Calculated properties

aqueous [MoOF3(OH)(H2O)]⁻, distorted octahedral, doublet by B3LYP-D4/C-PCM with no outer waters → highest harmonic wavenumber 3837 cm-1
[Hf(H3SiO4)2(OH)2(H2O)2] dissolved in water, octahedral, singlet, ligand bound by 2 O, protonated at O ×6; ligand, in any protonation state: silicate by B3LYP-D4/C-PCM with no outer waters → highest harmonic wavenumber 3861 cm-1
aqueous [MnF6]³⁻ ion, octahedral, quintet by B3LYP-D4/C-PCM with no outer waters → highest harmonic wavenumber 485 cm-1
aqueous-phase [Co(H2O)6]3+, octahedral, singlet by B3LYP-D4/C-PCM with no outer waters → highest harmonic wavenumber 3750 cm-1
[Bi(CH3N5)(OH)(H2O)5]²⁺ in aqueous solution, distorted pentagonal bipyramidal, singlet, ligand bound by 1 ring N, protonated at ring N; ligand, in any protonation state: 5-aminotetrazolate by B3LYP-D4/C-PCM with no outer waters → highest harmonic wavenumber 3824 cm-1
aqueous-phase [WO2(C6H6O7)(OH)]−, distorted octahedral, singlet, ligand bound by 1 alcohol O and 2 carboxyl O, protonated at carboxyl O ×2; ligand, in any protonation state: citrate by B3LYP-D4/C-PCM with no outer waters → highest harmonic wavenumber 3789 cm-1
monocation [In(OH)2(H2O)4]⁺ in water solution, octahedral, singlet by B3LYP-D4/C-PCM with no outer waters → highest harmonic wavenumber 3817 cm-1
aqueous [Cu(CHO2)(H2O)2], distorted T-shaped, singlet, ligand bound by 1 carboxyl O; ligand, in any protonation state: formate by B3LYP-D4/C-PCM with no outer waters → highest harmonic wavenumber 3817 cm-1
aqueous [VF5(H2O)]²⁻, octahedral, triplet by B3LYP-D4/C-PCM with no outer waters → highest harmonic wavenumber 3825 cm-1
[Ru(C2H3N3)(H2O)5]²⁺ in aqueous solution, octahedral, singlet, ligand bound by 1 ring N, protonated at ring N; ligand, in any protonation state: 1,2,4-triazole by B3LYP-D4/C-PCM with no outer waters → highest harmonic wavenumber 3813 cm-1
aqueous [MoO2(O2)2]²⁻ ion, roughly pentagonal pyramidal, singlet, ligand bound by 4 O; ligand, in any protonation state: peroxide by B3LYP-D4/C-PCM with no outer waters → highest harmonic wavenumber 929 cm-1
monocation [Ni(NH3)2(OH)(H2O)3]⁺ in water solution, octahedral, triplet by B3LYP-D4/C-PCM with no outer waters → highest harmonic wavenumber 3826 cm-1